Calculated properties

[r²SCAN] orthorhombic MnFe₆Co₅(010) surface (space group Cmmm, No. 65): workfunction = 4.83 eV
[r²SCAN] tetragonal BaAl₂Si₂(001) surface (space group I4/mmm, No. 139): workfunction = 1.57 eV
[r²SCAN] La4GeSe3 (space group I4/mmm), (100) surface: workfunction = 2.56 eV
[r²SCAN] trigonal LaScCu₂Si₂(10-12) surface (space group P-3m1, No. 164): workfunction = 3.60 eV
[r²SCAN] orthorhombic WMo(010) surface (space group Cmmm, No. 65): workfunction = 4.71 eV
[r²SCAN] orthorhombic ScZr₂Ni(041) surface (space group Cmcm, No. 63), non-spin-polarized: workfunction = 3.49 eV
[r²SCAN] orthorhombic Sc₃Cu₄Ge₄(011) surface (space group Immm, No. 71): workfunction = 4.17 eV
[r²SCAN] cubic Y₃Tl(211) surface (space group Pm-3m, No. 221): workfunction = 3.27 eV
[r²SCAN] tetragonal LaNbN₂(101) surface (space group P4/nmm, No. 129): workfunction = 2.49 eV
[r²SCAN] tetragonal Pt₄Si(111) surface (space group P4/nmm, No. 129): workfunction = 5.21 eV
[r²SCAN] tetragonal NiZnGa(100) surface (space group P4₂/mmc, No. 131), non-spin-polarized: workfunction = 4.43 eV
[r²SCAN] Mg3TiNi2 (space group Fd-3m), (100) surface, no spin: workfunction = 3.62 eV
[RPBE] tetragonal Fe2B (space group I4/mcm), (103) surface: workfunction = 4.31 eV; vs experiment: Fe2B (I4/mcm): work function 3.3 eV
[r2SCAN+rVV10] hexagonal TlSc₃N₂(10-10) surface (space group P6₃/mmc, No. 194): workfunction = 3.25 eV
[r²SCAN] tetragonal Y₃Pd₂Au₃(111) surface (space group P4/mmm, No. 123): workfunction = 3.31 eV
[r²SCAN] hexagonal SrPd₂In(0001) surface (space group P6₃/mmc, No. 194): workfunction = 2.08 eV